DFT results

## Sr2GaSbO6 (I4/m)
WC results
remark: doubtful: it includes the strain energy of another functional's geometry
enthalpy of formation: -2.28 eV/atom

## AlB2 (P6/mmm)
rSCAN results
remark: doubtful: it includes the strain energy of another functional's geometry
enthalpy of formation: -0.06 eV/atom
expt.: formation enthalpy -67 kJ/mol (hexagonal)

## rhombohedral intermetallic Li3Ga2 (R-3m, no. 166)
PET-OMAD-S (machine-learned potential) results
enthalpy of formation: -0.34 eV/atom

## tetragonal K2WBr5Cl (I4mm, no. 107)
PET-OMat-S (machine-learned potential) results
enthalpy of formation: -1.24 eV/atom